First-principles data

substitutional nitrogen (N_O) near the interface in an amorphous SiO2-on-InGaZnO4 stack, both layers amorphous, 1.3 Å deep in a-InGaZnO4, measured from interface 1
functional: r2SCAN
remark: one site in one model; a metastable level in HSE06; the glass itself may hold the carrier; includes a wider rearrangement of the stack; a lower state of another sort isn't counted; an unsure charge correction; the same calculation in HSE06 missed its lab check
thermodynamic transition level ε(+5/+4) relative to the valence band maximum of amorphous InGaZnO4: 0.92 eV

V_O + Se near the interface of a-Al2O3 on a-InGaZnO4, 0.2 Å deep in a-InGaZnO4, measured from interface 1
functional: HSE06
remark: one site in one model; a metastable level; the passivant doesn't stay bonded at the defect; includes a wider rearrangement of the stack; an unsure charge correction; its depth differs with its charge; this method missed its lab check
thermodynamic transition level ε(+6/+5) relative to the valence band maximum of amorphous InGaZnO4: 1.41 eV